* Sc3Pt3CuGe2 (space group P-62m, hexagonal), (10-10)-oriented surface, 22.7 Å film: hybrid DFT (HSE06) calculated band gap 0.00 eV
* Rb2AgRhCl6 (space group Fm-3m, cubic), (110)-oriented surface, 14.0 Å film: HSE12s calculated band gap 2.32 eV
* BaPdCuGa2 (space group P4/nmm), (110) surface, 4.4 Å film: DFT-PBEsol calculated band gap 0.00 eV
* CdZnSiGeAs4 (space group I-4, tetragonal): HSEsol calculated band gap 1.43 eV